Compound; System; Functional; V-O distance [Å]; Shortest V-C distance (center to ligand) [Å]; Longest V-C distance (center to ligand) [Å]; Smallest C-V-C angle [degrees]; Largest C-V-C angle [degrees]; Smallest C-V-O angle [degrees]
gaseous V(O)Et3⁻; doublet, anion of: triethyloxovanadium; ωB97X-D3(BJ); 1.601; 2.084; 2.115; 101; 113; 105